Simulation summary

compound  space group  case  method  result
orthorhombic Si4C3Ge  Pmn21, No. 31  substitutional B on the C site (BC) (site 1 of 3), 1 out of 12  DFT (r2SCAN)  lattice constant a 3.212 Å; lattice constant b 5.779 Å; lattice constant c 10.91 Å; mean distance from the doped site to its 4 nearest neighbours 1.942 Å; change in volume per atom 1.063 %
tetragonal HfPd5In4  P4/mmm, No. 123  (101) face, 9.7 Å thick  DFT (r2SCAN)  density of states within about 0.2 eV of the Fermi level 0.495 states/eV per atom